{"formula": "SrCuTiSe3", "sg": "Cmcm", "xc": "HSE06 hybrid DFT", "computed least direct gap [eV]": 1.63}
{"formula": "Na6TiI8", "sg": "R-3m", "xc": "HSE06 hybrid DFT", "computed least direct gap [eV]": 2.88, "computed band gap with spin-orbit coupling [eV]": 2.77}
{"formula": "Ga2Te3", "sg": "Imm2", "xc": "HSE06 hybrid DFT", "computed least direct gap [eV]": 1.18, "computed band gap with spin-orbit coupling [eV]": 0.93, "computed least direct gap with spin-orbit coupling [eV]": 1.06, "experiment": "Ga2Te3 (sphalerite, F-43m): band gap = 1.35 eV (298 K)"}
{"formula": "Cs3VF6", "sg": "R-3m", "xc": "r2SCAN+U", "computed least direct gap [eV]": 1.92}
{"formula": "FeCrF6", "sg": "R-3", "xc": "HSE06 hybrid DFT", "computed least direct gap [eV]": 3.90}
{"formula": "TiGeO4", "sg": "Cmmm", "xc": "GW (G0W0@r2SCAN)", "computed least direct gap [eV]": 3.19, "quasiparticle weight at valence top": 0.75, "quasiparticle weight at conduction bottom": 0.77, "computed band gap with spin-orbit coupling [eV]": 3.19, "computed least direct gap with spin-orbit coupling [eV]": 3.19}
{"formula": "Ba3ZnON2", "sg": "P4/mmm", "xc": "GW (G0W0@r2SCAN)", "computed least direct gap [eV]": 1.47, "quasiparticle weight at valence top": 0.71, "quasiparticle weight at conduction bottom": 0.78, "computed band gap with spin-orbit coupling [eV]": 1.37, "computed least direct gap with spin-orbit coupling [eV]": 1.38}
{"formula": "LiP", "sg": "P212121", "xc": "r2SCAN meta-GGA", "computed least direct gap [eV]": 1.42}
{"formula": "KMgIrCl6", "sg": "P-31c", "xc": "HSE06 hybrid DFT", "computed least direct gap [eV]": 3.92, "computed band gap with spin-orbit coupling [eV]": 3.75, "computed least direct gap with spin-orbit coupling [eV]": 3.75}
{"formula": "SrSF", "sg": "Cmce", "xc": "HSE06 hybrid DFT", "computed least direct gap [eV]": 3.38, "computed band gap with spin-orbit coupling [eV]": 2.72}
{"formula": "NaAcMo2O8", "sg": "I-4", "xc": "HSE06 hybrid DFT", "computed least direct gap [eV]": 5.17, "computed band gap with spin-orbit coupling [eV]": 5.15, "computed least direct gap with spin-orbit coupling [eV]": 5.15}
{"formula": "Ba2Mg2Bi3", "sg": "C2/m", "xc": "HSE06 hybrid DFT", "computed least direct gap [eV]": 0.52, "computed band gap with spin-orbit coupling [eV]": 0.14, "computed least direct gap with spin-orbit coupling [eV]": 0.14}